Formula & Case & Functional & Remark & ¹⁷O Fermi contact term [MHz] & ¹⁷O anisotropic hfi parameter (A∥ − a)/2 [MHz] & C$_Q$(¹⁷O) [MHz] & Atomic spin population (Voronoi partitioning) [electrons] \\
\hline
monoclinic hafnium(IV) oxide & interstitial Mo atom, charge -3, spin 1/2, about C1 symmetry, nucleus: O with 3 Hf at 2.05 to 2.10 Å, 2.97 Å from the atom with the most spin & PBEsol on HSE06 geometries & this charge is never the stable one & -27.2 & -6.19 & 0.72 & 0.071 \\